Calculated properties

## vanadium disilicide in P6222, (10-10) surface plane, outer planes as cut: Si/V2/Si/Si2 at depths of 0.0/0.7/1.4/2.0 Å
rev-vdW-DF2 results
remark: not checked against measurements
E_surf (at mid-range chemical potentials): 2.83 J/m²
E_surf (Si-poor limit): 2.75 J/m²
E_surf (Si-rich limit): 2.91 J/m²